At the ωB97X-D3(BJ) level, the gas-phase reaction CH3CH2SH + cyclo[CH2SiH2CH2SiH2] → CH3CH2SSiH2CH2SiH2CH3 (second reactant: a molecular model of a carbosilane ring of two Si; surface modeled: a low-k organosilicate) shows a r(H···S) in the product (cleaved bond) of 4.80 Å, a product Mayer bond order for the broken hydrogen–sulfur bond of 0.00, a distance between the newly bonded H and C atoms in the product of 1.10 Å, a MBO(H–C) for the new bond in the product of 0.93, a distance between the newly bonded Si and S atoms in the product of 2.13 Å and a MBO(Si–S) for the new bond in the product of 1.12.

At the ωB97X-D3(BJ) level, the gas-phase reaction CH3CH2SH + cyclo[OSiH2OSiH2OSiH2] → CH3CH2SSiH2OSiH2OSiH2OH (second reactant: a molecular model of a siloxane ring of three Si; surface modeled: silica) shows a H–S bond distance (reacting bond, first reactant) of 1.34 Å, a Mayer bond order of the reacting H-S bond in the first reactant of 0.97, a length of the silicon–oxygen bond that reacts in the second reactant of 1.64 Å, a Mayer bond order of the reacting Si-O bond in the second reactant of 1.11 and a q(Si) (Hirshfeld, reacting atom of reactant 2) of 0.51 e.

According to ωB97X-D3(BJ), the gas-phase reaction CH3CH2SH + Si(O)(OSiH3)2 → Si(OH)(OSiH3)2(SCH2CH3) (second reactant: a molecular model of a silanone, which is an Si=O; surface modeled: silica) has a H–S bond distance (reacting bond, first reactant) of 1.34 Å and a Mayer bond order of the reacting H-S bond in the first reactant of 0.97.

At the ωB97X-D3(BJ) level, the gas-phase reaction CH3CH2SH + SiCl(OSiH3)3 → HCl + Si(OSiH3)3(SCH2CH3) (second reactant: a molecular model of a chloride; surface modeled: silica) shows a H–S bond distance (reacting bond, first reactant) of 1.34 Å, a Mayer bond order of the reacting H-S bond in the first reactant of 0.97, a length of the silicon–chlorine bond that reacts in the second reactant of 2.06 Å, a Mayer bond order of the reacting Si-Cl bond in the second reactant of 1.12 and a q(Si) (Hirshfeld, reacting atom of reactant 2) of 0.57 e.

At the ωB97X-D3(BJ) level, the gas-phase reaction CH3CH2SH + cyclo[OSiH2OSiH2] → CH3CH2SSiH2OSiH2OH (second reactant: a molecular model of a siloxane ring of two Si; surface modeled: silica) shows a H–S bond distance (reacting bond, first reactant) of 1.34 Å, a Mayer bond order of the reacting H-S bond in the first reactant of 0.97, a length of the silicon–oxygen bond that reacts in the second reactant of 1.68 Å, a Mayer bond order of the reacting Si-O bond in the second reactant of 1.06 and a q(Si) (Hirshfeld, reacting atom of reactant 2) of 0.5 e.